According to PBEsol, CoInO<sub>4</sub> (No. 14) has a lowest optical-branch frequency at the BZ center (negative for an imaginary mode) of 93.36 1/cm.

According to MACE-MPA-0 (machine-learned potential), CoB (Pnma) (+1.6% biaxial strain in the (001) plane) has a lowest optical-branch frequency at the BZ center (negative for an imaginary mode) of 159.2 1/cm.

According to r2SCAN, ZrCrN (No. 129) (remark: doubtful) has a lowest optical-branch frequency at the BZ center (negative for an imaginary mode) of 109.3 1/cm.

At the PET-MAD-S 1.6 (machine-learned potential) level, Zr<sub>2</sub>RhAu (No. 123) (remark: doubtful: it relaxed to a cell whose proportions differ from the given one's by over 8%) shows a lowest optical-branch frequency at the BZ center (negative for an imaginary mode) of 12.90 1/cm.

At the r2SCAN level, Na<sub>3</sub>VS<sub>3</sub>Se (No. 160) shows a lowest optical-branch frequency at the BZ center (negative for an imaginary mode) of 39.59 1/cm.

According to HSE06, Ti<sub>4</sub>IrAg (No. 123) (pressure: 2 GPa) has a lowest optical-branch frequency at the BZ center (negative for an imaginary mode) of 89.22 1/cm.

Experiment gives unstrained C (diamond, Fd-3m) an electronic permittivity of 5.85 (square of refractive index) and a refractive index of 2.417 (visible light). Experiment gives unstrained C (graphite, P63/mmc) a size of the birefringence of 0.5 (single crystal). According to r2SCAN, diamond (C) (uniaxially strained by +1.2% along [111]) has a lowest optical-branch frequency at the BZ center (negative for an imaginary mode) of 1287 1/cm, an average high-frequency dielectric constant of 5.802, a direction-averaged n(0) of 2.409 and a Δn (n<sub>e</sub> − n<sub>o</sub>) of 0.034.

According to PBEsol, TiRhIr<sub>2</sub>Al<sub>8</sub> (No. 123) has a lowest optical-branch frequency at the BZ center (negative for an imaginary mode) of 46.04 1/cm, a 300 K lattice-scattering resistivity in the basal plane of 75.26 μΩ·cm, a phonon-limited electrical resistivity ρ<sub>c</sub> at room temperature of 68.18 μΩ·cm, a λ<sub>ep</sub> of 0.542 and a 300 K electron mean free path of 5.062 nm.

According to MACE-MPA-0 (machine-learned potential), Ba<sub>3</sub>SrTa<sub>2</sub>Se<sub>9</sub> (No. 164) has a lowest optical-branch frequency at the BZ center (negative for an imaginary mode) of -53.25 1/cm.

According to r2SCAN, α-Pt<sub>2</sub>Si (shear strain of +5.4% between the [110] and [001] directions) has a lowest optical-branch frequency at the BZ center (negative for an imaginary mode) of 135.8 1/cm.

At the PET-OMat-S (machine-learned potential) level, Sc<sub>2</sub>S<sub>2</sub>Te (No. 164) shows a lowest optical-branch frequency at the BZ center (negative for an imaginary mode) of 70.15 1/cm, an average lattice thermal conductivity at room temperature of 1.260 W/(m·K), a phonon thermal conductivity perpendicular to the c-axis at room temperature of 1.220 W/(m·K), a c-axis component of the lattice thermal conductivity tensor at room temperature of 1.341 W/(m·K) and an average κ<sub>L</sub> at room temperature (isotopically pure) of 1.265 W/(m·K).

According to PBEsol, YPdCu4 (R3m) has a lowest optical-branch frequency at the BZ center (negative for an imaginary mode) of 87.62 1/cm.